Within r²SCAN+rVV10, C26H39Cl2N2O4Y in C2 is found to have a conduction-band effective mass at 17° from [10−1] of 40 mₑ. Sr4BiNTe in I4mm was studied in r²SCAN+rVV10, where its in-plane (ab) electron effective mass equals 0.25 mₑ and its electron m* (∥ c) equals 0.96 mₑ. C19H14F2O5 in P-1 was studied in r²SCAN+rVV10, where its conduction-band effective mass at 17° from the a axis equals 5.4 mₑ and its electron effective mass at 19° from c* equals 11 mₑ. Within DFT (r2SCAN), RbBaBiO4 in I4mm is found to have an in-plane (ab) electron effective mass of 0.67 mₑ and an electron m* (∥ c) of 0.96 mₑ. K2RhO2F in P-3m1 was studied in DFT (r2SCAN), where its in-plane (ab) electron effective mass equals 4.6 mₑ. Within r²SCAN+rVV10, TlUO3Cl in P21/m is found to have a conduction-band effective mass along b of 7.9 mₑ. ErHBr2 in R3m was studied in r²SCAN+rVV10, where its in-plane (ab) electron effective mass equals 1.4 mₑ and its electron m* (∥ c) equals 0.70 mₑ. Within r²SCAN+U, SrFe2O4 in P21/m is found to have an electron effective mass along the a axis of 0.89 mₑ. Sr3As4S9 in Pna21 was studied in DFT (r2SCAN), where its electron m* (∥ c) equals 0.62 mₑ, its conduction-band effective mass along b equals 3.6 mₑ and its electron effective mass along the a axis equals 5.8 mₑ. K3BiNi2O6 in C2/m was studied in r²SCAN+U, where its conduction-band effective mass at 9° from the a axis equals 0.54 mₑ, its conduction-band effective mass along b equals 0.58 mₑ and its electron effective mass at 9° from c* equals 0.74 mₑ. Within r²SCAN+rVV10, Rb4Ce3YS8 in R-3m is found to have an in-plane (ab) electron effective mass of 1.1 mₑ and an electron m* (∥ c) of 1.1 mₑ. NaGaCl3 in P21/c was studied in r²SCAN+rVV10, where its electron effective mass along the a axis equals 1.9 mₑ, its conduction-band effective mass along b equals 2.6 mₑ and its m_e* (⊥ ab) equals 15 mₑ. Within DFT (r2SCAN), CsBe2AcF8 in R-3 is found to have an in-plane (ab) electron effective mass of 0.55 mₑ and an electron m* (∥ c) of 0.56 mₑ. Ag2NCl3 in C2/m was studied in r²SCAN+rVV10, where its electron effective mass at 11° from c* equals 2.2 mₑ, its conduction-band effective mass along b equals 7.0 mₑ and its conduction-band effective mass at 11° from the a axis equals 10 mₑ. LaAgTe2 in P2/m was studied in r²SCAN+rVV10, where its conduction-band effective mass at 21° from [10−1] equals 0.28 mₑ, its conduction-band effective mass at 15° from [101] equals 0.53 mₑ and its conduction-band effective mass along b equals 0.70 mₑ. Within DFT (r2SCAN), K4CdO3 in Cc is found to have an effective electron mass along a* of 0.45 mₑ, a conduction-band effective mass along b of 0.52 mₑ and an electron m* (∥ c) of 0.54 mₑ. Within DFT (r2SCAN), Ga3Sn5F19 in I4cm is found to have an in-plane (ab) electron effective mass of 2.0 mₑ and an electron m* (∥ c) of 1.4 mₑ. C20H12Ag2O4 in C2/c was studied in r²SCAN+rVV10, where its conduction-band effective mass along b equals 6.4 mₑ and its electron effective mass at 23° from c* equals 26 mₑ. Li2MoCl6 in R-3 was studied in r²SCAN+U+rVV10, where its in-plane (ab) electron effective mass equals 2.2 mₑ and its electron m* (∥ c) equals 2.0 mₑ. LiBaSF in P4/nmm was studied in DFT (r2SCAN), where its in-plane (ab) electron effective mass equals 0.78 mₑ and its electron m* (∥ c) equals 0.84 mₑ. Within r²SCAN+rVV10, C8H10FeN4O6S2 in P-1 is found to have a conduction-band effective mass at 19° from [101] of 3.6 mₑ, a conduction-band effective mass at 17° from [1−1−1] of 5.6 mₑ and a conduction-band effective mass at 12° from [110] of 11 mₑ. Rb3Pm3ZrS8 in R-3m was studied in r²SCAN+rVV10, where its in-plane (ab) electron effective mass equals 0.54 mₑ and its electron m* (∥ c) equals 1.6 mₑ. Within r²SCAN+rVV10, Li2Tl3InBr6 in C2/m is found to have an effective mass m_n* for electrons 6° away from the c axis of 0.43 mₑ, a conduction-band effective mass along b of 0.48 mₑ and a conduction-band effective mass 6° off the bc-plane normal of 0.56 mₑ. Within DFT (r2SCAN), NdV2O6(IO3) in Pbcm is found to have an electron m* (∥ c) of 1.8 mₑ and an electron effective mass along the a axis of 39 mₑ.